First-principles data

| Crystal | Space group | Method | Result |
|---|---|---|---|
| orthorhombic Ni$_{5}$Si$_{3}$ (nickel silicide) | #65 | DFT (r2SCAN) | nearest neighbours (Ni–Si) 2.24 Å; nearest neighbours (Ni–Ni) 2.42 Å |
| HfTa2Ru3 | P4/mmm | DFT (r2SCAN) | nearest neighbours (Ta–Ru) 2.73 Å; nearest neighbours (Hf–Ru) 2.79 Å |
| hexagonal Ca$_{2}$Au$_{2}$AsP | #187 | DFT (r2SCAN) | nearest neighbours (Au–As) 2.51 Å; nearest neighbours (Au–P) 2.51 Å; nearest neighbours (Ca–Au) 3.18 Å |
| orthorhombic intermetallic MoNi$_{4}$Pt$_{3}$ | #71 | DFT (r2SCAN) | nearest neighbours (Ni–Pt) 2.54 Å; nearest neighbours (Ni–Ni) 2.56 Å; nearest neighbours (Mo–Pt) 2.66 Å |
| tetragonal Mn$_{2}$FeCuN (manganese iron copper nitride) | #123 | DFT (r2SCAN) | nearest neighbours (Fe–N) 1.87 Å; nearest neighbours (Mn–N) 1.98 Å; nearest neighbours (Mn–Cu) 2.72 Å |
| monoclinic Sr$_{8}$In$_{2}$P (strontium indium phosphide) | #12 | DFT (r2SCAN) | nearest neighbours (Sr–P) 3.02 Å; nearest neighbours (Sr–In) 3.35 Å |
| Tl4U3PuO12 | C2/m | r2SCAN+U | nearest neighbours (U–O) 2.06 Å; nearest neighbours (Pu–O) 2.23 Å; nearest neighbours (Tl–O) 3.05 Å |
| rhombohedral K$_{2}$HF | #166 | DFT (r2SCAN) | nearest neighbours (K–F) 2.69 Å; nearest neighbours (K–H) 2.78 Å |
| La2YFe9 | R-3m | DFT (r2SCAN) | nearest neighbours (Fe–Fe) 2.47 Å; nearest neighbours (Y–Fe) 3.01 Å; nearest neighbours (La–Fe) 3.06 Å |
| RbKSe2 | P-62m | r2SCAN+rVV10 | nearest neighbours (Se–Se) 2.39 Å; nearest neighbours (Rb–Se) 3.36 Å; nearest neighbours (K–Se) 3.40 Å |
| monoclinic BaCoNbO$_{5}$ (barium cobalt niobium oxide) | #15 | r2SCAN+U | nearest neighbours (Co–O) 1.87 Å; nearest neighbours (Nb–O) 1.96 Å; nearest neighbours (Ba–O) 2.64 Å |
| monoclinic intermetallic Ca$_{3}$Mg$_{7}$Ga$_{4}$ | #12 | DFT (r2SCAN) | nearest neighbours (Mg–Ga) 2.78 Å; nearest neighbours (Ca–Ga) 3.15 Å |